Simulation summary

Compound	Symmetry	Case	Method	Result
orthorhombic BaO4Rb2	Ibam	-	PET-MAD, harmonic (on a structure that the potential relaxed and DFT didn't)	lowest optical phonon at Γ (negative if imaginary) by a learned potential 10 cm⁻¹; highest phonon at Γ without the LO shift by a learned potential 843 cm⁻¹; lowest phonon among the waves that double the cell (negative if imaginary) by a learned potential -12 cm⁻¹; most imaginary phonon (negative, or 0 if there is none) by a learned potential -12 cm⁻¹; top of the phonon spectrum by a learned potential 846 cm⁻¹
tetragonal caesium selenide (Cs2Se)	P4/nmm	-	a learned potential, harmonic, on a structure that the potential relaxed and DFT didn't	lowest optical phonon at Γ (negative if imaginary) by a learned potential 30 cm⁻¹; highest phonon at Γ without the LO shift by a learned potential 124 cm⁻¹; lowest phonon among the waves that double the cell (negative if imaginary) by a learned potential 15 cm⁻¹; most imaginary phonon (negative, or 0 if there is none) by a learned potential 0 cm⁻¹; top of the phonon spectrum by a learned potential 147 cm⁻¹; mean phonon frequency by a learned potential 66 cm⁻¹
cubic Ba3Ge20In3	Pm-3n	element: Ba	a learned potential, harmonic, on a structure that the potential relaxed and DFT didn't	lowest optical phonon at Γ (negative if imaginary) by a learned potential 33 cm⁻¹; highest phonon at Γ without the LO shift by a learned potential 250 cm⁻¹; lowest phonon among the waves that double the cell (negative if imaginary) by a learned potential 31 cm⁻¹; most imaginary phonon (negative, or 0 if there is none) by a learned potential 0 cm⁻¹; top of the phonon spectrum by a learned potential 250 cm⁻¹; mean phonon frequency by a learned potential 146 cm⁻¹
triclinic Ir2O9Sr3	P1	-	PET-OMat, harmonic, on a structure that the potential relaxed and DFT didn't	lowest optical phonon at Γ (negative if imaginary) by a learned potential 51 cm⁻¹; highest phonon at Γ without the LO shift by a learned potential 732 cm⁻¹; lowest phonon among the waves that double the cell (negative if imaginary) by a learned potential 26 cm⁻¹; most imaginary phonon (negative, or 0 if there is none) by a learned potential 0 cm⁻¹; top of the phonon spectrum by a learned potential 734 cm⁻¹; mean phonon frequency by a learned potential 293 cm⁻¹
trigonal Ca2CdS3	P-3m1	-	PET-MAD, harmonic (on a structure that the potential relaxed and DFT didn't)	lowest optical phonon at Γ (negative if imaginary) by a learned potential 86 cm⁻¹; highest phonon at Γ without the LO shift by a learned potential 330 cm⁻¹; lowest phonon among the waves that double the cell (negative if imaginary) by a learned potential 50 cm⁻¹; most imaginary phonon (negative, or 0 if there is none) by a learned potential 0 cm⁻¹; top of the phonon spectrum by a learned potential 367 cm⁻¹; mean phonon frequency by a learned potential 183 cm⁻¹
CaCu5-type LaCo5	P6/mmm	-	PET-OMat, harmonic (on a structure that the potential relaxed and DFT didn't)	lowest optical phonon at Γ (negative if imaginary) by a learned potential 63 cm⁻¹; highest phonon at Γ without the LO shift by a learned potential 237 cm⁻¹; lowest phonon among the waves that double the cell (negative if imaginary) by a learned potential -65 cm⁻¹; most imaginary phonon (negative, or 0 if there is none) by a learned potential -65 cm⁻¹; top of the phonon spectrum by a learned potential 267 cm⁻¹
PbCoTe2O6	P21	-	PET-OMat, harmonic, on a structure that the potential relaxed and DFT didn't	lowest optical phonon at Γ (negative if imaginary) by a learned potential 41 cm⁻¹; highest phonon at Γ without the LO shift by a learned potential 710 cm⁻¹; lowest phonon among the waves that double the cell (negative if imaginary) by a learned potential 28 cm⁻¹; most imaginary phonon (negative, or 0 if there is none) by a learned potential 0 cm⁻¹; top of the phonon spectrum by a learned potential 732 cm⁻¹; mean phonon frequency by a learned potential 277 cm⁻¹
rhombohedral sodium trifluorozincate (NaZnF3)	R3	-	a learned potential, harmonic, on a structure that the potential relaxed and DFT didn't	lowest optical phonon at Γ (negative if imaginary) by a learned potential 29 cm⁻¹; highest phonon at Γ without the LO shift by a learned potential 514 cm⁻¹; lowest phonon among the waves that double the cell (negative if imaginary) by a learned potential 29 cm⁻¹; most imaginary phonon (negative, or 0 if there is none) by a learned potential 0 cm⁻¹; top of the phonon spectrum by a learned potential 543 cm⁻¹; mean phonon frequency by a learned potential 237 cm⁻¹
KCdSb	P4/nmm	element: K	a learned potential, harmonic, on a structure that the potential relaxed and DFT didn't	lowest optical phonon at Γ (negative if imaginary) by a learned potential 47 cm⁻¹; highest phonon at Γ without the LO shift by a learned potential 152 cm⁻¹; lowest phonon among the waves that double the cell (negative if imaginary) by a learned potential 20 cm⁻¹; most imaginary phonon (negative, or 0 if there is none) by a learned potential 0 cm⁻¹; top of the phonon spectrum by a learned potential 159 cm⁻¹; mean phonon frequency by a learned potential 100 cm⁻¹
orthorhombic AlBa2Cd3	Pmc21	-	a learned potential, harmonic, on a structure that the potential relaxed and DFT didn't	lowest optical phonon at Γ (negative if imaginary) by a learned potential 46 cm⁻¹; highest phonon at Γ without the LO shift by a learned potential 208 cm⁻¹; lowest phonon among the waves that double the cell (negative if imaginary) by a learned potential 28 cm⁻¹; most imaginary phonon (negative, or 0 if there is none) by a learned potential 0 cm⁻¹; top of the phonon spectrum by a learned potential 208 cm⁻¹; mean phonon frequency by a learned potential 93 cm⁻¹
Cs2KCdCl5	Ima2	-	PET-MAD, harmonic (on a structure that the potential relaxed and DFT didn't)	lowest optical phonon at Γ (negative if imaginary) by a learned potential 42 cm⁻¹; highest phonon at Γ without the LO shift by a learned potential 291 cm⁻¹; lowest phonon among the waves that double the cell (negative if imaginary) by a learned potential -38 cm⁻¹; most imaginary phonon (negative, or 0 if there is none) by a learned potential -38 cm⁻¹; top of the phonon spectrum by a learned potential 291 cm⁻¹
Sr2LuGaO5	Ima2	-	PET-MAD, harmonic (on a structure that the potential relaxed and DFT didn't)	lowest optical phonon at Γ (negative if imaginary) by a learned potential -100 cm⁻¹; highest phonon at Γ without the LO shift by a learned potential 747 cm⁻¹; lowest phonon among the waves that double the cell (negative if imaginary) by a learned potential -100 cm⁻¹; most imaginary phonon (negative, or 0 if there is none) by a learned potential -100 cm⁻¹; top of the phonon spectrum by a learned potential 749 cm⁻¹
Rb3CuC4	R-3m	-	a learned potential, harmonic, on a structure that the potential relaxed and DFT didn't	lowest optical phonon at Γ (negative if imaginary) by a learned potential 63 cm⁻¹; highest phonon at Γ without the LO shift by a learned potential 1901 cm⁻¹; lowest phonon among the waves that double the cell (negative if imaginary) by a learned potential 15 cm⁻¹; most imaginary phonon (negative, or 0 if there is none) by a learned potential 0 cm⁻¹; top of the phonon spectrum by a learned potential 1902 cm⁻¹; mean phonon frequency by a learned potential 316 cm⁻¹
rhombohedral Ba8Cs2Te9	R-3m	-	PET-MAD, harmonic (on a structure that the potential relaxed and DFT didn't)	lowest optical phonon at Γ (negative if imaginary) by a learned potential 15 cm⁻¹; highest phonon at Γ without the LO shift by a learned potential 131 cm⁻¹; lowest phonon among the waves that double the cell (negative if imaginary) by a learned potential 7 cm⁻¹; most imaginary phonon (negative, or 0 if there is none) by a learned potential 0 cm⁻¹; top of the phonon spectrum by a learned potential 131 cm⁻¹; mean phonon frequency by a learned potential 76 cm⁻¹
Cs6Te2BrCl	P4mm	-	a learned potential, harmonic, on a structure that the potential relaxed and DFT didn't	lowest optical phonon at Γ (negative if imaginary) by a learned potential 22 cm⁻¹; highest phonon at Γ without the LO shift by a learned potential 111 cm⁻¹; lowest phonon among the waves that double the cell (negative if imaginary) by a learned potential 11 cm⁻¹; most imaginary phonon (negative, or 0 if there is none) by a learned potential 0 cm⁻¹; top of the phonon spectrum by a learned potential 123 cm⁻¹; mean phonon frequency by a learned potential 63 cm⁻¹
RbK4NaO3	P4/nmm	-	PET-MAD, harmonic (on a structure that the potential relaxed and DFT didn't)	lowest optical phonon at Γ (negative if imaginary) by a learned potential 22 cm⁻¹; highest phonon at Γ without the LO shift by a learned potential 355 cm⁻¹; lowest phonon among the waves that double the cell (negative if imaginary) by a learned potential -18 cm⁻¹; most imaginary phonon (negative, or 0 if there is none) by a learned potential -18 cm⁻¹; top of the phonon spectrum by a learned potential 361 cm⁻¹
tetragonal Pb2SmTl	P4/mmm	element: Sm	a learned potential, harmonic, on a structure that the potential relaxed and DFT didn't	lowest optical phonon at Γ (negative if imaginary) by a learned potential 56 cm⁻¹; highest phonon at Γ without the LO shift by a learned potential 118 cm⁻¹; lowest phonon among the waves that double the cell (negative if imaginary) by a learned potential 36 cm⁻¹; most imaginary phonon (negative, or 0 if there is none) by a learned potential 0 cm⁻¹; top of the phonon spectrum by a learned potential 122 cm⁻¹; mean phonon frequency by a learned potential 70 cm⁻¹
monoclinic AlBe2F7	C2/m	-	a learned potential, harmonic, on a structure that the potential relaxed and DFT didn't	lowest optical phonon at Γ (negative if imaginary) by a learned potential 31 cm⁻¹; highest phonon at Γ without the LO shift by a learned potential 920 cm⁻¹; lowest phonon among the waves that double the cell (negative if imaginary) by a learned potential 36 cm⁻¹; most imaginary phonon (negative, or 0 if there is none) by a learned potential 0 cm⁻¹; top of the phonon spectrum by a learned potential 958 cm⁻¹; mean phonon frequency by a learned potential 443 cm⁻¹
monoclinic B2BeC2	Cc	-	a learned potential, harmonic, on a structure that the potential relaxed and DFT didn't	lowest optical phonon at Γ (negative if imaginary) by a learned potential 357 cm⁻¹; highest phonon at Γ without the LO shift by a learned potential 1259 cm⁻¹; lowest phonon among the waves that double the cell (negative if imaginary) by a learned potential 158 cm⁻¹; most imaginary phonon (negative, or 0 if there is none) by a learned potential 0 cm⁻¹; top of the phonon spectrum by a learned potential 1363 cm⁻¹; mean phonon frequency by a learned potential 734 cm⁻¹